{"compound": "monoclinic CuFe8O16Zn3", "space_group": "C2", "method": "r2SCAN+U", "mass density [g/cm3]": 5.32, "decomposition energy ΔEd (compound minus competing phases) [meV per atom]": 16}
{"compound": "CaNbO2N", "space_group": "Pmc21", "method": "r²SCAN", "mass density [g/cm3]": 4.80, "decomposition energy ΔEd (compound minus competing phases) [meV per atom]": 7, "crystal binding energy relative to isolated atoms [eV atom⁻¹]": 6.34}
{"compound": "monoclinic BaCoTe3", "space_group": "P21/c", "method": "r²SCAN", "mass density [g/cm3]": 5.97, "decomposition energy ΔEd (compound minus competing phases) [meV per atom]": 147, "crystal binding energy relative to isolated atoms [eV atom⁻¹]": 3.52, "electronic density of states at the Fermi level N(EF) [per eV per atom]": 0.20}
{"compound": "triclinic Nb2O5Sn2", "space_group": "P-1", "method": "r2SCAN+rVV10", "mass density [g/cm3]": 5.48, "decomposition energy ΔEd (compound minus competing phases) [meV per atom]": 71, "crystal binding energy relative to isolated atoms [eV atom⁻¹]": 6.07, "electronic density of states at the Fermi level N(EF) [per eV per atom]": 0.06}
{"compound": "brownmillerite-type Al2Ca2O5", "method": "r²SCAN", "mass density [g/cm3]": 3.50, "decomposition energy ΔEd (compound minus competing phases) [meV per atom]": -1, "crystal binding energy relative to isolated atoms [eV atom⁻¹]": 6.15, "experimental value": "density = 3480 kg/m³, or 3.48 g/cm³ (orthorhombic, prepared at 2500 MPa, X-ray density)"}
{"compound": "tetragonal ClNa3O6", "space_group": "P-42m", "method": "r²SCAN", "mass density [g/cm3]": 2.44, "decomposition energy ΔEd (compound minus competing phases) [meV per atom]": 173, "crystal binding energy relative to isolated atoms [eV atom⁻¹]": 2.92}
{"compound": "orthorhombic Cu2O2Zn", "space_group": "Pca21", "method": "r²SCAN", "mass density [g/cm3]": 6.14, "crystal binding energy relative to isolated atoms [eV atom⁻¹]": 3.89, "electronic density of states at the Fermi level N(EF) [per eV per atom]": 0.021}
{"compound": "monoclinic AlSb3Zn3", "space_group": "C2", "system": "spin-restricted", "method": "r2SCAN+rVV10", "mass density [g/cm3]": 5.49, "crystal binding energy relative to isolated atoms [eV atom⁻¹]": 2.52}
{"compound": "BaYCuO3", "space_group": "C2/m", "method": "r²SCAN", "mass density [g/cm3]": 5.33, "decomposition energy ΔEd (compound minus competing phases) [meV per atom]": 74, "crystal binding energy relative to isolated atoms [eV atom⁻¹]": 5.74}
{"compound": "tetragonal Cu8O16Pb3", "space_group": "P-4", "method": "r²SCAN", "mass density [g/cm3]": 7.42, "crystal binding energy relative to isolated atoms [eV atom⁻¹]": 3.87, "electronic density of states at the Fermi level N(EF) [per eV per atom]": 0.342}
{"compound": "monoclinic BaBiF7Sn", "space_group": "P21", "method": "r²SCAN", "mass density [g/cm3]": 5.98, "decomposition energy ΔEd (compound minus competing phases) [meV per atom]": 11, "crystal binding energy relative to isolated atoms [eV atom⁻¹]": 4.41}
{"compound": "beta-MnO2", "method": "r2SCAN+U", "mass density [g/cm3]": 5.21, "experimental value": "density = 5.08 g/cm³ (tetragonal, 298 K)"}
{"compound": "tetragonal FeLaO6SrTc", "space_group": "P4/mmm", "method": "r2SCAN+U", "mass density [g/cm3]": 6.40, "decomposition energy ΔEd (compound minus competing phases) [meV per atom]": 33}
{"compound": "Cr2P", "space_group": "Pnma", "method": "r²SCAN", "mass density [g/cm3]": 5.84, "decomposition energy ΔEd (compound minus competing phases) [meV per atom]": 22, "crystal binding energy relative to isolated atoms [eV atom⁻¹]": 3.84, "electronic density of states at the Fermi level N(EF) [per eV per atom]": 0.66}
{"compound": "CoNi8", "space_group": "I4/mmm", "method": "r²SCAN", "mass density [g/cm3]": 9.27, "decomposition energy ΔEd (compound minus competing phases) [meV per atom]": -1, "crystal binding energy relative to isolated atoms [eV atom⁻¹]": 4.67, "electronic density of states at the Fermi level N(EF) [per eV per atom]": 0.82}
{"compound": "CuIn3Te5", "space_group": "Cc", "method": "r2SCAN+rVV10", "mass density [g/cm3]": 5.80, "decomposition energy ΔEd (compound minus competing phases) [meV per atom]": 17, "crystal binding energy relative to isolated atoms [eV atom⁻¹]": 3.10, "experimental value": "CuIn3Te5 (sphalerite, F-43m): density = 5.94 g/cm³ (experimental, not X-ray)"}
{"compound": "orthorhombic O6Sn2V", "space_group": "Pnnm", "method": "r2SCAN+U+rVV10", "mass density [g/cm3]": 6.31, "decomposition energy ΔEd (compound minus competing phases) [meV per atom]": 22}
{"compound": "face-centered cubic Rh", "method": "r²SCAN", "mass density [g/cm3]": 12.46, "decomposition energy ΔEd (compound minus competing phases) [meV per atom]": 0, "crystal binding energy relative to isolated atoms [eV atom⁻¹]": 5.44, "electronic density of states at the Fermi level N(EF) [per eV per atom]": 1.24, "experimental value": "density = 12.4 g/cm³ (fcc, 298 K), cohesive energy = 554 kJ/mol, or 5.74 eV per atom"}
{"compound": "tetragonal Al4CoFe3", "space_group": "P4/mmm", "method": "r²SCAN", "mass density [g/cm3]": 5.66, "decomposition energy ΔEd (compound minus competing phases) [meV per atom]": 15, "crystal binding energy relative to isolated atoms [eV atom⁻¹]": 4.44, "electronic density of states at the Fermi level N(EF) [per eV per atom]": 0.23}
{"compound": "trigonal Li7Mn4Te8", "space_group": "P3m1", "method": "r²SCAN", "mass density [g/cm3]": 4.65, "decomposition energy ΔEd (compound minus competing phases) [meV per atom]": 97, "crystal binding energy relative to isolated atoms [eV atom⁻¹]": 3.04, "electronic density of states at the Fermi level N(EF) [per eV per atom]": 0.21}
{"compound": "monoclinic O4Y3", "space_group": "C2/c", "method": "r²SCAN", "mass density [g/cm3]": 5.00, "decomposition energy ΔEd (compound minus competing phases) [meV per atom]": 98, "crystal binding energy relative to isolated atoms [eV atom⁻¹]": 6.98}
{"compound": "orthorhombic Ge5Pt5Ta4", "space_group": "P212121", "method": "r²SCAN", "mass density [g/cm3]": 14.66, "decomposition energy ΔEd (compound minus competing phases) [meV per atom]": 90, "crystal binding energy relative to isolated atoms [eV atom⁻¹]": 6.10, "electronic density of states at the Fermi level N(EF) [per eV per atom]": 0.27}
{"compound": "rhombohedral MoN2Zn", "space_group": "R3m", "method": "r²SCAN", "mass density [g/cm3]": 7.53, "decomposition energy ΔEd (compound minus competing phases) [meV per atom]": 8, "crystal binding energy relative to isolated atoms [eV atom⁻¹]": 4.60}
{"compound": "monoclinic Ni2Sc2Te5", "space_group": "P21/m", "method": "r2SCAN+rVV10", "mass density [g/cm3]": 6.04, "decomposition energy ΔEd (compound minus competing phases) [meV per atom]": 73, "crystal binding energy relative to isolated atoms [eV atom⁻¹]": 4.24, "electronic density of states at the Fermi level N(EF) [per eV per atom]": 0.35}
{"compound": "tetragonal Cs5Fe3Ni2O10", "space_group": "I-42d", "method": "r2SCAN+U", "mass density [g/cm3]": 5.06, "decomposition energy ΔEd (compound minus competing phases) [meV per atom]": 28}
{"compound": "Cr3Ti2S6", "space_group": "R-3", "method": "r²SCAN", "mass density [g/cm3]": 4.06, "decomposition energy ΔEd (compound minus competing phases) [meV per atom]": 28, "crystal binding energy relative to isolated atoms [eV atom⁻¹]": 4.64, "electronic density of states at the Fermi level N(EF) [per eV per atom]": 0.45}
{"compound": "orthorhombic As2SeY2Zn", "space_group": "Pnma", "method": "r2SCAN+rVV10", "mass density [g/cm3]": 5.83, "decomposition energy ΔEd (compound minus competing phases) [meV per atom]": 121, "crystal binding energy relative to isolated atoms [eV atom⁻¹]": 4.57}
{"compound": "CdSnAs", "space_group": "R-3m", "method": "r2SCAN+rVV10", "mass density [g/cm3]": 5.86, "decomposition energy ΔEd (compound minus competing phases) [meV per atom]": 28, "crystal binding energy relative to isolated atoms [eV atom⁻¹]": 2.71, "electronic density of states at the Fermi level N(EF) [per eV per atom]": 0.06}
{"compound": "tetragonal Fe4Ta", "space_group": "I4/mmm", "method": "r²SCAN", "mass density [g/cm3]": 10.47, "decomposition energy ΔEd (compound minus competing phases) [meV per atom]": 46, "crystal binding energy relative to isolated atoms [eV atom⁻¹]": 5.33, "electronic density of states at the Fermi level N(EF) [per eV per atom]": 0.70}
{"compound": "orthorhombic NbO5P", "space_group": "Ima2", "method": "r²SCAN", "mass density [g/cm3]": 4.35, "crystal binding energy relative to isolated atoms [eV atom⁻¹]": 5.84}
{"compound": "monoclinic Fe3LaO7Sr", "space_group": "P21", "method": "r2SCAN+U", "mass density [g/cm3]": 4.75, "decomposition energy ΔEd (compound minus competing phases) [meV per atom]": 42}
{"compound": "orthorhombic Co5Ge3Ni", "space_group": "Pnma", "method": "r²SCAN", "mass density [g/cm3]": 9.23, "decomposition energy ΔEd (compound minus competing phases) [meV per atom]": 66, "crystal binding energy relative to isolated atoms [eV atom⁻¹]": 4.48, "electronic density of states at the Fermi level N(EF) [per eV per atom]": 0.55}